First-principles data

Task: estimate the PBEsol on HSE06 geometries result for B on N's site next to Mg on B's site in h-BN in P63/mmc (at the measured lattice, charge +2, spin 1/2, about Cs symmetry, nucleus: N with 3 B at 1.45 to 1.49 Å, 3.11 Å from the atom with the most spin, mean of 2 alike).
Answer: ¹⁴N isotropic hyperfine coupling constant 0.58 MHz, axial part b of the ¹⁴N hyperfine interaction (A∥ = a_iso + 2b) 1.48 MHz, e²Qq/h (¹⁴N) 0.84 MHz and site spin magnetisation (Voronoi-cell integration) 0.027 electrons